Computed values

Q: What does HSE06, with a core hole give for TiNbSbO6 (space group P-1)?
A: The spread of O 1s binding energies across sites (HSE06) is 0.78 eV.